Simulation summary

LAK on r2SCAN geometries predicts that InAlP2 (P-4m2) at a substitutional Ge doping level of 1.4×10²¹/cm³ (12.5% of Al positions) (ordered alloy, periodic array of neutral dopants, at the undoped r2SCAN lattice, no spin-orbit coupling) (remark: not checked against measurements) has a magnetic moment per dopant of 0.99 μB, a magnetic moment on Ge of 0.20 μB and a magnetic moment on Ge's neighbors of 0.31 μB.

r2SCAN+rVV10 predicts that a shorted capacitor of tetragonal (P4mm) BaTiO3 (001) between Pt(001) electrodes (17 cation planes thick, ending in BaO, fcc Pt strained to fit the film, abrupt single-domain model, with La in place of all the outermost cations at its top interface, polarized away from the top interface, at the interface that the polarization points toward) (remark: not checked against measurements) has a distance from the film's outermost cations to the electrode's first plane of 3.14 Å, a buckling of the electrode's first plane of 0.07 Å, a Bader charge of the nearer half of the electrode of -1.67 e/nm², a mean Bader charge of the film's outermost O of -1.23 e and a greatest height of the film's O beyond its outermost cations of -0.16 Å.

ωB97M-V//ωB97X-D3(BJ) predicts that the reaction of GaHF2 with H2 to form GaH2F and HF in the gas phase has a reaction enthalpy at 298 K of 75.4 kJ/mol, a Gibbs energy of reaction at 100 °C and 1 bar of 68.6 kJ/mol, a Gibbs energy of reaction at 200 °C and 1 bar of 67.0 kJ/mol, a Gibbs energy of reaction at 300 °C and 1 bar of 65.6 kJ/mol and a Gibbs energy of reaction at 400 °C and 1 bar of 64.3 kJ/mol.

HISS predicts that Zn on Ga's site next to a vacancy of As in zinc-blende GaAs (F-43m) (net spin 0 μB at charge +2 and 1 μB at charge +1) (remark: one charge is never the lowest (negative U); other motions may carry the capture; such barriers missed their lab check, and real ones can be far lower) has a Marcus capture barrier (electron capture at charge +2) of 0.13 eV.

HSE06 gives a silver-for-silicon substitution in 3C-SiC (F-43m) (3C polytype, charge +1, spin 1, about C3v symmetry, nucleus: Si with 4 C at 1.85 to 1.88 Å, 1.85 Å from the atom with the most spin, mean of 6 alike) a net spin on the atom (in its Voronoi cell) of 0.011 electrons, a net s spin on the atom (in its PAW sphere) of -0.002 electrons, a net p spin on the atom (in its PAW sphere) of -0.004 electrons and a net d spin on the atom (in its PAW sphere) of 0.010 electrons.

RPBE gives N at a vacancy of Pt near Pt on Al's site in Pt2Al3 (P-3m1) (replacing one 1a Al atom) (remark: not checked against measurements) a formation energy relative to that of interstitial N next to a vacancy of Al, vacancy on the 1a Al site of -0.14 eV.

HSE06 on r2SCAN geometries gives GaP:Be (F-43m, N_Be = 7.7×10²⁰ cm⁻³, 3.12% of Ga sites) (periodic array of neutral dopants, at the undoped r2SCAN lattice, no spin-orbit coupling) (remark: not checked against measurements) a band velocity relative to the undoped band's (corrected for the array's band folding, at the Fermi surface) of 1, a spectral weight kept by the unfolded band (at the Fermi surface) of 99 %, a share of the band on Be (at the Fermi surface) of 0.7 % and a share of the band on the replaced atom before doping (at the Fermi surface) of 0.8 %.

r2SCAN on HSE06 geometries predicts that a complex of nitrogen on the boron site and a magnesium-for-boron substitution in h-BN (P63/mmc) (at the measured lattice, charge +2, spin 1/2, about C1 symmetry, nucleus: N with 2 B at 1.43 Å and 1 Mg at 1.97 Å, with the most spin) has a quadrupole coupling eQVzz/h of ¹⁴N of 3.66 MHz and a net spin on the atom (in its Voronoi cell) of 0.602 electrons.